{"compound": "TS for O penetration into the Al/Sc-terminated Al3Sc(111) surface", "system": "the most weakly bound atom of an adsorbed layer of 4.6 O atoms/nm² (4 per cell), with the others left on the surface, between its most stable site up to 2.15 Å deep and that 2.15 to 4.3 Å deep", "method": "rev-vdW-DF2", "O vibrational frequency (lower of two transverse modes, frozen lattice) [cm-1]": 351, "higher frequency of the two O modes orthogonal to the reaction coordinate in a rigid host [cm-1]": 652}
{"compound": "Cu(111) with O at the transition state for inward diffusion", "system": "O coverage 2.0 atoms/nm², between the most stable subsurface sites at depths of up to 2.15 Å and 2.15–4.3 Å", "method": "rev-vdW-DF2", "O vibrational frequency (lower of two transverse modes, frozen lattice) [cm-1]": 609, "higher frequency of the two O modes orthogonal to the reaction coordinate in a rigid host [cm-1]": 617}
{"compound": "interstitial O atom beneath the NbSi2(10-12) surface with Si termination", "system": "O coverage 4.9 atoms/nm² (5 per cell), most weakly bound atom at its most stable subsurface site within 2.15 Å of the surface, the rest staying adsorbed", "method": "rev-vdW-DF2", "O vib. freq. (fixed host, min. of 3 modes) [cm-1]": 355, "median of the three oxygen vibration frequencies in the rigid-lattice approximation [cm-1]": 402, "frozen-host frequency of the hardest of the three vibrational modes of the oxygen atom [cm-1]": 680}
{"compound": "Si-terminated Mo3Si(110) with O at the transition state for inward diffusion", "system": "the most weakly bound atom of an adsorbed layer of 4.4 O atoms/nm² (3 per cell), with the others left on the surface, between its most stable site up to 2.15 Å deep and that 2.15 to 4.3 Å deep", "method": "rev-vdW-DF2", "O vibrational frequency (lower of two transverse modes, frozen lattice) [cm-1]": 564, "higher frequency of the two O modes orthogonal to the reaction coordinate in a rigid host [cm-1]": 670}
{"compound": "excess oxygen atom in a-W4N", "system": "in one cell, at the highest saddle of the easiest endless path, with nearby atoms W 2.00, W 2.00, W 2.10, W 2.11 Å away", "method": "DFT-r2SCAN", "remark": "a learned potential made the glass; no mode is imaginary here, as the unstable one also moves the host", "ω_min of the three O vibrational modes in the frozen-host approximation [cm-1]": 341, "O local vibrational mode (LVM) frequency (middle of three, fixed host) [cm-1]": 422, "O vib. freq. (highest of 3, fixed host) [cm-1]": 669}
{"compound": "an extra O atom in amorphous W2N", "system": "in one cell, at the most stable site, with nearby atoms W 2.00, W 2.06, W 2.10, W 2.11 Å away", "method": "DFT-r2SCAN", "remark": "a learned potential made the glass", "ω_min of the three O vibrational modes in the frozen-host approximation [cm-1]": 445, "O local vibrational mode (LVM) frequency (middle of three, fixed host) [cm-1]": 545, "O vib. freq. (highest of 3, fixed host) [cm-1]": 595}
{"compound": "oxygen interstitial in the subsurface region of Ru(10-10)", "system": "areal oxygen concentration 1.4 nm⁻², lowest-energy configuration with the atom 2.15–4.3 Å below the surface", "method": "rev-vdW-DF2", "O vib. freq. (fixed host, min. of 3 modes) [cm-1]": 603, "median of the three oxygen vibration frequencies in the rigid-lattice approximation [cm-1]": 624, "frozen-host frequency of the hardest of the three vibrational modes of the oxygen atom [cm-1]": 716}
{"compound": "excess oxygen atom in a-TaC", "system": "single supercell, highest TS on the easiest percolation path, d(Ta) = 1.96, 1.99, 2.05 Å", "method": "DFT-r2SCAN", "remark": "a learned potential made the glass; no mode is imaginary here, as the unstable one also moves the host", "ω_min of the three O vibrational modes in the frozen-host approximation [cm-1]": 144, "O local vibrational mode (LVM) frequency (middle of three, fixed host) [cm-1]": 644, "O vib. freq. (highest of 3, fixed host) [cm-1]": 670}
{"compound": "an extra O atom in amorphous MoN", "system": "in one cell, at the highest saddle of the easiest endless path, with nearby atoms Mo 1.99, Mo 2.11, Mo 2.12, Mo 2.17 Å away", "method": "DFT-r2SCAN", "remark": "a learned potential made the glass; no mode is imaginary here, as the unstable one also moves the host", "ω_min of the three O vibrational modes in the frozen-host approximation [cm-1]": 345, "O local vibrational mode (LVM) frequency (middle of three, fixed host) [cm-1]": 430, "O vib. freq. (highest of 3, fixed host) [cm-1]": 634}
{"compound": "subsurface interstitial O under the Al-terminated θ-CuAl2(001) surface", "system": "the most weakly bound atom of an adsorbed layer of 5.5 O atoms/nm² (4 per cell), with the others left on the surface, most stable site up to 2.15 Å deep", "method": "rev-vdW-DF2", "O vib. freq. (fixed host, min. of 3 modes) [cm-1]": 339, "median of the three oxygen vibration frequencies in the rigid-lattice approximation [cm-1]": 422, "frozen-host frequency of the hardest of the three vibrational modes of the oxygen atom [cm-1]": 574}
{"compound": "excess oxygen atom in a-Ir45Ta55", "system": "most stable position in a single cell, tantalum neighbors at 2.00, 2.04, 2.06 and 2.10 Å", "method": "DFT-r2SCAN", "remark": "a learned potential made the glass", "ω_min of the three O vibrational modes in the frozen-host approximation [cm-1]": 446, "O local vibrational mode (LVM) frequency (middle of three, fixed host) [cm-1]": 501, "O vib. freq. (highest of 3, fixed host) [cm-1]": 625}
{"compound": "an extra O atom in amorphous Ta36Si14N50", "system": "in one cell, at the most stable site, with nearby atoms Ta 2.10, Ta 2.12, Ta 2.13, N 2.36, Ta 2.42 Å away", "method": "DFT-r2SCAN", "remark": "a learned potential made the glass", "ω_min of the three O vibrational modes in the frozen-host approximation [cm-1]": 354, "O local vibrational mode (LVM) frequency (middle of three, fixed host) [cm-1]": 521, "O vib. freq. (highest of 3, fixed host) [cm-1]": 584}
{"compound": "atomic O on the Ir(111) surface", "system": "the most weakly bound atom of an adsorbed layer of 5.2 O atoms/nm² (3 per cell), with the others left on the surface, most stable site", "method": "rev-vdW-DF2", "O vib. freq. (fixed host, min. of 3 modes) [cm-1]": 337, "median of the three oxygen vibration frequencies in the rigid-lattice approximation [cm-1]": 340, "frozen-host frequency of the hardest of the three vibrational modes of the oxygen atom [cm-1]": 508}
{"compound": "excess oxygen atom in a-Ta50Si20N30", "system": "most stable position in a single cell, tantalum neighbors at 2.04, 2.12, 2.13 and 2.16 Å", "method": "DFT-r2SCAN", "remark": "a learned potential made the glass", "ω_min of the three O vibrational modes in the frozen-host approximation [cm-1]": 411, "O local vibrational mode (LVM) frequency (middle of three, fixed host) [cm-1]": 511, "O vib. freq. (highest of 3, fixed host) [cm-1]": 566}
{"compound": "Si-terminated IrSi(011) with O at the transition state for inward diffusion", "system": "axes b < a < c, 1.3 O atoms/nm², between its most stable site on the surface and that up to 2.15 Å deep", "method": "rev-vdW-DF2", "O vibrational frequency (lower of two transverse modes, frozen lattice) [cm-1]": 426, "higher frequency of the two O modes orthogonal to the reaction coordinate in a rigid host [cm-1]": 704}
{"compound": "the transition state for diffusion of O into the Pt(111) surface", "system": "2.1 O atoms/nm², between its most stable site on the surface and that up to 2.15 Å deep", "method": "rev-vdW-DF2", "O vibrational frequency (lower of two transverse modes, frozen lattice) [cm-1]": 348, "higher frequency of the two O modes orthogonal to the reaction coordinate in a rigid host [cm-1]": 485}